Calculated properties

Within r2SCAN+rVV10, a Cl atom (bonded to Al) of intact adsorbed AlCl3 on α-quartz SiO2(10-10) with 7.6 vicinal ≡Si-OH per nm² (0.76 nm⁻² coverage) is found to have a bonded Cl–Al distance of 2.10 angstrom and a z coordinate relative to the highest non-hydrogen atom of the slab without adsorbate of 2.5 angstrom.